Calculated properties

[GGA-PBE] GaSc₄B₂N₇ in Cm, monoclinic: mean distance from the Ga site to its 3 nearest neighbours = 1.879 Å